DFT results

Q: What does r2SCAN+rVV10 give for the (001) face of monoclinic Ta2Hf4K2N9 (C2/m)?
A: The work function Φ is 2.3 eV.

Task: estimate the DFT (r2SCAN) result for the (30-32) surface of Ni6GeSi2 (P-62m) (no spin).
Answer: work function Φ 4.8 eV

Task: estimate the DFT (r2SCAN) result for the (11-20) face of hexagonal Fe3ScSi2 (P6/mmm).
Answer: work function Φ 4.0 eV

Task: estimate the DFT (r2SCAN) result for the (109) face of tetragonal Re2W4NbTa2 (I4/mmm).
Answer: work function Φ 4.8 eV

Task: estimate the DFT (r2SCAN) result for the (114) face of tetragonal AlPt8PdCo4Fe2 (P4/mmm).
Answer: work function Φ 5.0 eV

Task: estimate the DFT (r2SCAN) result for the (001) face of tetragonal IrScSr (P4/nmm).
Answer: work function Φ 2.6 eV

Task: estimate the DFT (PBEsol) result for the (100) face of orthorhombic Au4CuTa5 (Cmmm).
Answer: work function Φ 5.0 eV

Q: What does DFT (r2SCAN) give for the (001) surface of Pd3PbSn5 (P4/nmm)?
A: The work function Φ is 4.1 eV.

Q: What does DFT (r2SCAN) give for the (21-30) surface of D019 Fe3Sn (P63/mmc)?
A: The work function Φ is 4.3 eV.

Q: What does DFT (r2SCAN) give for the (510) face of monoclinic Hf5Y4N10 (C2/m)?
A: The work function Φ is 2.0 eV.

Q: What does DFT (r2SCAN) give for the (021) face of orthorhombic Ga7NiLa (Cmcm) (no spin)?
A: The work function Φ is 3.5 eV.

Task: estimate the DFT (PBEsol) result for the (11-22) face of hexagonal BeCo3U2 (P6_3/mmc) (no spin).
Answer: work function Φ 3.9 eV

Task: estimate the DFT (r2SCAN) result for the (001) surface of Co14Al (P42/mnm).
Answer: work function Φ 4.4 eV

Task: estimate the DFT (r2SCAN) result for the (100) face of tetragonal Zr4N5 (I4/m).
Answer: work function Φ 2.3 eV

Task: estimate the DFT (r2SCAN) result for the (001) face of orthorhombic PbTa3TiB4 (Immm).
Answer: work function Φ 4.3 eV

Q: What does DFT (r2SCAN) give for the (20-21) surface of α-Ti (P63/mmc)?
A: The work function Φ is 3.9 eV.
Experiment gives Ti (P63/mmc) a work function of 4.33 eV (clean surface in vacuum).

Task: estimate the DFT (r2SCAN) result for the (310) surface of Lu5Ir4Ge10 (P4/mbm).
Answer: work function Φ 4.6 eV

Task: estimate the DFT (r2SCAN) result for the (321) face of tetragonal Rh2BaP4 (I4/mmm).
Answer: work function Φ 3.7 eV

Q: What does r2SCAN+rVV10 give for the (102) face of orthorhombic BiSn2In (Pmmn)?
A: The work function Φ is 4.1 eV.

Q: What does DFT (r2SCAN) give for the (110) face of orthorhombic MoTh2N3 (Immm)?
A: The work function Φ is 2.9 eV.

Task: estimate the DFT (PBEsol) result for the (101) face of tetragonal Al2NbTi (I4/mmm).
Answer: work function Φ 3.9 eV

Task: estimate the DFT (r2SCAN) result for the (02-21) face of rhombohedral Pd6Ra9O2 (R-3).
Answer: work function Φ 2.1 eV

Q: What does DFT (r2SCAN) give for the (112) face of tetragonal Pa3LuN4 (P4/nmm)?
A: The work function Φ is 2.4 eV.

Q: What does DFT (r2SCAN) give for the (110) face of cubic Zn8Ni2Li3 (I-43m) (no spin)?
A: The work function Φ is 3.9 eV.

Task: estimate the DFT (PBEsol) result for the (131) face of orthorhombic ZrGeSi (Cmcm).
Answer: work function Φ 4.3 eV

Q: What does DFT (r2SCAN) give for the (131) face of orthorhombic Pt4Si (Cmmm)?
A: The work function Φ is 5.5 eV.

Task: estimate the DFT (r2SCAN) result for the (111) face of cubic CdCo3N (Pm-3m).
Answer: work function Φ 4.9 eV

Task: estimate the DFT (PBEsol) result for the (11-22) face of hexagonal AlZrPt2 (P6_3/mmc).
Answer: work function Φ 4.1 eV

Q: What does DFT (r2SCAN) give for the (105) face of tetragonal Ni2MgAs2 (I4/mmm) (no spin)?
A: The work function Φ is 4.2 eV.

Q: What does DFT (PBEsol) give for the (0001) face of hexagonal Zr5CSb3 (P6_3/mcm)?
A: The work function Φ is 3.4 eV.

Task: estimate the DFT (r2SCAN) result for the (112) surface of V3Ni10Al (C2/m).
Answer: work function Φ 4.9 eV

Q: What does DFT (r2SCAN) give for the (210) face of cubic AlBeNi2 (Fm-3m) (no spin)?
A: The work function Φ is 4.5 eV.